Computed values

gas-phase reaction Lu(NEtMe)3 → LuH(NEtMe)2 + MeN=CHMe | r2SCAN-D4//PBE0-D3(BJ) (remark: not checked against measurements) | reaction enthalpy ΔHr at T = 298 K 184.6 kJ mol⁻¹
Ge–O bond cleavage in Ge(OH)₃-OSi(OH)₃ (a cluster model of SiGe oxide) by HF in aqueous solution, 3 further explicit waters, etchant at 1 mol/L, associative path | r2SCAN-D4/SMD//B3LYP-D4 (remark: this method missed its lab check) | largest free energy barrier at 25 °C measured from the reactants or any preceding minimum 23.3 kJ mol⁻¹ | per-bond log10 TST rate (rate in s⁻¹) for 1 M etchant at T = 25 °C 8.7
O-vacancy defect in a-InGaZnO₄ cooled at 3 K ps⁻¹, mean over sites | HISS (remark: a learned potential made the glass; not checked against measurements) | lowest vacancy hopping barrier for a single hop in the +2 charge state 0.75 eV
α-quartz SiO₂, Cu interstitial, charge 0, spin 1/2, about C2 symmetry, nucleus: O with 2 Si at 1.61 to 1.62 Å, 3.01 Å from the atom with the most spin, mean of 2 alike | hybrid DFT (HSE06) (remark: this charge is never the stable one) | principal component of A(¹⁷O) with the smallest absolute value -5.75 MHz | intermediate-magnitude principal value of the ¹⁷O hyperfine tensor -5.86 MHz | ¹⁷O principal hyperfine coupling constant (largest in magnitude) -7.16 MHz | core-polarisation term of the isotropic ¹⁷O HFCC 0.08 MHz
NH₃* → NH₂* + H* on Ru(0001) precovered with 9.8 NH/nm², 1.02 nm² cell | RPBE//rev-vdW-DF2 (remark: the layer rearranges into a higher form than its reference, and a lower one may exist; the reactant is unbound in this method, so this means little) | forward activation barrier from the adsorbed reactant 1.34 eV
gaseous TaCl4I, name: tetrachloroiodotantalum | CCSD(T)//ωB97X-D3(BJ) (remark: not checked against measurements; probably a little low, as the bonds to iodine come out too short) | vertical electron affinity (VEA) 2.39 eV | vertical electron detachment energy of the anion 2.91 eV
a single Ir adatom at a B step (with a triangular microfacet) of Ir(111) | r2SCAN+rVV10 (remark: this method missed its lab check on barriers) | upper-terrace diffusion barrier (hopping) 0.363 eV | Ea for hopping along the step foot 1.029 eV | activation energy for hopping down over the step edge, starting at the upper edge 0.388 eV | ΔEES for the hopping mechanism, ETS(descent) − ETS(terrace) -0.202 eV | Ea for step descent by exchange (initial state at the upper step edge) 0.552 eV | additional step-edge barrier for exchange descent, taken as descent saddle energy minus terrace saddle energy -0.038 eV
In-Zn-O in the amorphous phase (In:Zn at. ratio 1:3), O atom (neighbours Zn at 1.89 Å (which has 3 O), In at 2.09 Å (4 O), In at 2.13 Å (6 O); 3.0 Å from the defect) at an O vacancy holding one H (charge -1; as H on metal; the missing O was bonded to 1 In and 3 Zn; nearest metals Zn at 2.0 Å, Zn at 2.1 Å, Zn at 2.4 Å, In at 2.5 Å and Zn at 3.1 Å) | HSE06 ΔSCF on r2SCAN geometries (remark: not checked against measurements; a learned potential made the glass; it may ionize in a larger cell; metals trap two of the electrons, and in HSE06 such forms are almost never as stable as charge +1; includes a lasting rearrangement of the glass; without the cell's charged background, about 0.2 eV higher per unit of positive charge) | O 1s BE shift vs. mean O BE of the defect-free film -0.75 eV
bare W(110), ordered monolayer of the alkyne C6H10 (R-C≡CH → RCC* + ½ H2, R = butyl), 4.72 molecules per nm², 1 per cell | rev-vdW-DF2 (remark: this kind of calculation missed its lab check; such changes were mostly too negative) | change in work function after coating (Δφ) -1.14 eV
the gas-phase reaction AsH2(NMe2) → AsH + HNMe2 | PBE0-D3(BJ) (remark: not checked against measurements; the products need a change of spin) | one-step enthalpic barrier at 298 K 167.2 kJ mol⁻¹ | entropy of activation at 298 K and 1 bar (one step) -3 J/(mol K)
Pt(MeCp)Me3 adsorbed on bare Si(100), with buckled dimers (p(2×2)), coverage 0.85 per nm², intact | HSE06-D3//r2SCAN+rVV10 (remark: the same calculation in r2SCAN+rVV10 missed its lab check; partly dissociated, with a bond stretched by over 18%; at best metastable, as a reacted form is lower in r2SCAN+rVV10) | binding energy to the surface (negative if bound) -1.97 eV
Cl⁻ formation from gas-phase SCl⁻ by S atom loss | ωB97M-V//ωB97X-D3(BJ) (remark: not checked against measurements) | dissociation energy at 0 K 1.90 eV